r2SCAN on r2SCAN+rVV10 geometries predicts that an I atom (bonded to Si; accepting an H bond from O; one of 3 alike) of intact adsorbed SiI4 on amorphous HfO2 with 6.7 OH per nm² (coverage 0.84 per nm²) (remark: one small patch, and a learned potential made the glass; at best metastable, as a reacted form is lower) has a Bader charge of I (ground state) of -0.50 e, a Bader charge of I (with the core hole, counting its charge) of 0.08 e, an adsorbate's gain of Bader electrons with the core hole (which overstates the charge transfer) of 0.15 and a range of the initial-state I 3d5/2 shifts over the like atoms (highest less lowest) of 0.14 eV.